Simulation summary

Within RPBE//r2SCAN+rVV10, a neutral P atom on N's site in 2×2 Ga adatom structure of clean GaN(0001) (1.05 nm² surface cell) (remark: r2SCAN+rVV10 missed its lab check; includes a rearrangement of the surface) is found to have a segregation energy from the sixth to the fourth atomic layer, negative if favourable of -0.42 eV.

A neutral As atom on N's site in 2×2 Ga adatom structure of clean GaN(0001) (1.05 nm² surface cell) was studied in r2SCAN+rVV10 (remark: this method missed its lab check; includes a rearrangement of the surface), where its segregation energy from the sixth to the fourth atomic layer, negative if favourable equals -0.54 eV.

Within r2SCAN+rVV10, a neutral O atom on N's site in bare GaN(10-10) with an in-plane strain of +3.0% (1.40 nm² surface cell) (remark: this method missed its lab check; includes a rearrangement of the surface; may include the trapping of the dopant's carrier) is found to have a segregation energy from the sixth to the fourth atomic layer, negative if favourable of -0.06 eV.

A neutral S atom on N's site in H-covered 2×2 GaN(0001) with adsorbed N adatoms (1.05 nm² surface cell) was studied in RPBE//r2SCAN+rVV10 (remark: r2SCAN+rVV10 missed its lab check; may include the trapping of the dopant's carrier; the polar slab has an unscreened field), where its segregation energy from the sixth to the fourth atomic layer, negative if favourable equals -0.31 eV.

Within RPBE//r2SCAN+rVV10, a neutral As atom on Si's site in (000-1)-oriented 4H-SiC with its surface capped by H atoms (0.98 nm² supercell) (remark: r2SCAN+rVV10 missed its lab check; a state is metallic, and so sensitive to the k-mesh) is found to have a segregation energy from the sixth atomic layer to the fourth atomic layer (negative if favourable) of 0.06 eV.